Simulation summary

Within r2SCAN+rVV10, the etch step (*Si)2(*SiF)Si• + SF4(g) → (*Si)2(*SiF)SiF + SF3(g) (the dangling bond taking F from SF4) on F-Si(100) surface (2×1, 1 F on each dimer atom) (simulation cell of 1.18 nm²) is found to have a Δμ⊥ per cell (initial surface → TS, outward positive) of 0.60 e Å, a transition-state Hirshfeld charge of the reacting silicon atom of 0.06 e, a transition-state Hirshfeld charge of the reacting sulfur atom of 0.61 e and a transition-state Hirshfeld charge of the reacting fluorine atom of -0.21 e. The etch step (*O)2GeF2 + HF(g) + H2O(g) → (*O)GeF3 + *OH + H2O(g) (HF breaking the Ge-O back bond, with H2O as the proton's relay; once the site has reacted with 1 HF; Ge in place of the reacting Si atom) on α-cristobalite SiO2(101) with 4.9 single silanols per nm² (1.63 nm² cell) was studied in r2SCAN+rVV10, where its outward surface dipole change per cell from before to after the step, with any gas-phase product removed equals 0.19 e Å. Within r2SCAN+rVV10, the etch step (*Cl)(*O)(*OH)2AlCl2 → the surface without it + AlCl3(g) (AlCl3 leaving; once the site has reacted with 3 HCl) on amorphous Al2O3 (bare surface) (at the Al that starts bonded to O at 1.87, O at 1.94, O at 1.99, Cl at 2.25, Cl at 2.35 and Cl at 2.43 Å, whose 1.94 Å bond breaks, whose 1.87 Å bond breaks, whose 1.99 Å bond breaks, 1.11 nm² cell) (remark: one patch of a glass that a learned potential made) is found to have an outward surface dipole change per cell from before to after the step, with any gas-phase product removed of 0.81 e Å. The etch step (*Ge)GeF3 + HF(g) → *GeH + GeF4(g) (HF breaking the last Ge-Ge back bond; once the site has reacted with 2 F2) on Ge(110) surface with each topmost Ge atom bonded to one F atom (simulation cell of 1.36 nm²) was studied in r2SCAN+rVV10 (remark: may include the relief of strain in an etched pit; other bonds change too), where its outward surface dipole change per cell from before to after the step, with any gas-phase product removed equals 0.13 e Å.